Computed values

We ran r2SCAN on the C primary knock-on atom (PKA) in SiC (P63mc) (polytype 4H, site: one of the inequivalent positions, coordination: 4 Si, cell: 192 atoms at 0 K, recoil direction: [0.45 0.55 -1 0.12], angle to bonded-neighbor direction: 26°, impact parameter: 0.8 Å to C lying 3.0 Å ahead, recoil energy: 51.4 eV, one run) (remark: not checked against measurements) and found that its stored defect energy after relaxation is 9.23 eV.

When a recoiling N atom in BN (F-43m) (bonded to 4 B, 184-atom cell at 0 K, kicked along [0.32 -0.48 1], 26° from pointing at a bonded neighbour, on a line that passes 0.6 Å from the N atom 4.4 Å ahead, one trajectory after a recoil of 56.3 eV) is calculated with PBEsol on r2SCAN geometries (remark: not checked against measurements), the stored defect energy after relaxation is 14.76 eV.